First-principles data

RPBE//rev-vdW-DF2 gives the dissociation of adsorbed C2H4 into 2 adsorbed CH2 on Ru/Si-terminated CsCl-type RuSi(110) (remark: not checked against measurements) a ΔE_rxn (species adsorbed separately) of 1.53 eV. rev-vdW-DF2//r2SCAN+rVV10 predicts that the reaction C (second layer) + Ge (top layer) → C (top layer) + Ge (second layer) (direct exchange between the top two layers; the two bonded atoms swap places directly, with no adatom or vacancy to help) on H-covered Ge(001)-2×1 (2.56 nm² cell) (remark: not checked against measurements) has a reaction energy of -0.82 eV. r2SCAN+rVV10//rev-vdW-DF2 predicts that SiH2CH3(a) → CH3(a) + SiH2(a) on the tungsten (110) surface (remark: not checked against measurements) has a ΔE_rxn (species adsorbed separately) of -0.10 eV. r2SCAN+rVV10 gives the reaction O-H* + butanal → O-(butanal·H)* on a-Al2O3 slab with 7.2 surface OH per nm² (1.11 nm² surface unit cell) (remark: not checked against measurements; includes a surface proton's move; one patch of a glass that a learned potential made; other bonds change too; the slab has a lower form) an energy of the adsorbed products relative to the separated reactants of -0.36 eV. rev-vdW-DF2 predicts that the reaction H2* → 2 H* on Al/Sc-terminated Al3Sc(111) precovered with 13.8 Al per nm² (1.16 nm² cell) (remark: not checked against measurements) has a ΔE_rxn (species adsorbed separately) of 0.16 eV. r2SCAN+rVV10//rev-vdW-DF2 predicts that the elementary step HI* + O* → OH* + I* on CoSi(100) with mixed Co/Si termination (remark: not checked against measurements; the energy of spin polarization is rev-vdW-DF2's; the slab's lower magnetic state isn't used) has a ΔE_rxn (species adsorbed separately) of -1.37 eV. optB88-vdW//rev-vdW-DF2 gives scission of CH2* into CH* and H* on the (100) face of the δ phase of Ni2Si terminated by Ni (axes b < a < c) (remark: not checked against measurements) a ΔE_rxn (species adsorbed separately) of 0.33 eV. rev-vdW-DF2//r2SCAN+rVV10 predicts that the reaction [C2H3O2]* + Ru(dmbd)(CO)3 → [C2H3O2]Ru(dmbd)(CO)2* + CO (Ru(dmbd)(CO)3 = tricarbonyl(2,3-dimethylbutadiene)ruthenium) at a full inhibitor layer of acetic acid (bound by AcOH + OH* → C2H3O2* + H2O; 0.7 per nm²) on SiOCH, modeled as methylated amorphous SiO2 with 2.8 Si-CH3 and 1.4 OH per nm² (1.45 nm² surface unit cell) (remark: not checked against measurements; one patch of a glass that a learned potential made; the slab may have a lower form) has an energy of the adsorbed products relative to the separated reactants of 1.19 eV and an E(separated products) − E(separated reactants) of 1.11 eV. r2SCAN on r2SCAN+rVV10 geometries gives the reaction Si-N + NH3 → Si-NH2 + H-N of one molecule with one Si-N bond in hydrogenated amorphous silicon nitride (SiN:H) with 20% H (modelled as Si44N62H26) (at one 1.71 Å bond picked as typical, with the attacked Si bonded to 4 N, and the leaving N to 3 Si at angles of 111° and 131° to the bond) (remark: the same calculation in r2SCAN+rVV10 missed its lab check on reaction energies; the glass is a bond-switching model; other bonds change too; the attacked bond doesn't fully break) an E(product) − E(empty glass) − E(free molecule) of 2.56 eV. optB88-vdW//rev-vdW-DF2 gives the surface reaction CNH_ads → NH_ads + C_ads over Cu(111) (remark: not checked against measurements) a ΔE_rxn (species adsorbed separately) of 1.94 eV. RPBE//rev-vdW-DF2 predicts that the reaction Ni(CO)3* → Ni(CO)2* + CO* on Al/Ni-terminated NiAl(110) precovered with 5.3 Al(CH3) per nm² (0.94 nm² surface supercell) (remark: this method puts whole depositions too far uphill) has a ΔE_rxn (species adsorbed separately) of -1.10 eV. rev-vdW-DF2 predicts that the reaction Al(hfac)(CH3)* → Al(CH3)* + hfac* on Rh(111) (hfac: hexafluoroacetylacetonate) (remark: this method puts whole depositions too far uphill) has a ΔE_rxn (species adsorbed separately) of 1.12 eV.